DFT-PBEsol run on Al2AsBi (P-4m2) (remark: doubtful: the gap is so narrow that the bands may be crossed or inverted) finished: calculated minimum direct band gap = 0.104 eV
DFT-HSE06 run on RbOH (P21/m), +0.75% biaxial strain in the (010) plane finished: calculated minimum direct band gap = 5.005 eV